Calculated properties

With HSE06, we obtain for Ti₂AlC MAX phase (P6₃/mmc) a volume per atom of 13.7 Å3/atom.

Calculations on Ge₃Sn₃C₂ (Cm) with PBEsol yield a lowest optical phonon frequency at Γ (imaginary shown as negative) of 36.78 cm^-1.